Simulation summary

r2SCAN+rVV10 gives a t-ZrO2 (101) slab in vacuum (P42/nmc, 5 cation layers) (indexed on a 3.6 × 3.6 × 5.2 Å cell, with 1 × (3 O replaced by 2 N) on each face per 45 Å² cell) (remark: not checked against measurements; it may have no barrier to the lower form; only metastable; the k-mesh can miss a band edge) an ionisation energy on the higher-vacuum-level side of 6.24 eV, a depth of the valence band maximum below the lower of the two surface vacuum levels of 5.89 eV, an EA (higher-vacuum-level surface) of 2.55 eV, an EA (lower-vacuum-level face) of 2.20 eV and a theoretical band-gap energy (counting any surface states) of 3.7 eV.

HSE06 on r2SCAN+rVV10 geometries gives a free-standing (011) film of 8 cation layers cut from polar orthorhombic (Pca21) Hf0.5Zr0.5O2 (polar axis c, Hf and Zr in alternate planes, with 2 × (F⁻ added on the positive face and O replaced by F on the negative face) per 37 Å² cell, faces named by its polarization as cut) (remark: not checked against measurements; the film left that phase as it relaxed, and what it became depends on the search; the k-mesh can miss a band edge) an ionization potential of the positively poled surface of 6.74 eV, a VBM depth below the vacuum level of the negative polar face of 6.74 eV, an EA (positive polar face) of 1.51 eV, an EA (negative polar face) of 1.52 eV and a theoretical band-gap energy (counting any surface states) of 5.2 eV.

r2SCAN+rVV10 gives an M-phase (P21/c) HfO2 (-101) film with 8 layers of metal ions and vacuum on both sides (with 3 × (O replaced by NH) on each face per 35 Å² cell) (remark: the same calculation in HSE06 missed its lab check; sensitive to the arrangement of H; the k-mesh can miss a band edge) a depth of the bulk valence band maximum below the average of the two surface vacuum levels of 5.44 eV.